First-principles data

amorphous Al2O3 with 7.2 F per nm², reaction Al(CO)* + 3 F* → Al vacancy + AlF3(CO)(g) at a top Al atom (originally bonded to 2 O and 2 F), 1.11 nm² cell; r2SCAN+rVV10 (remark: not checked against measurements; a state may be metastable; one patch of a glass that a learned potential made; the surface is metastable, as it has a lower form); energy change on desorption of the etch product 2.88 eV
fluorinated m-HfO2(-111), F areal density 18.3 × 10¹⁴ cm⁻², reaction Hf(acnac)2* + 2 F* → Hf vacancy + HfF2(acnac)2(g) (acnac = 4-iminopent-2-en-2-olate) at a top Hf atom (originally bonded to already come out onto the surface, 6.3 Å from its site, and has 6 F), in a rebuilt form of the surface, 1.31 nm² cell; rev-vdW-DF2//r2SCAN+rVV10 (remark: not checked against measurements; the surface has many rebuilt forms, and lower ones may exist; the surface is metastable, as it has a lower form); energy change on desorption of the etch product 3.40 eV